Computed values

At the r2SCAN level, HfTaSe (P4/nmm) shows a calculated E_gap of 0.00 eV.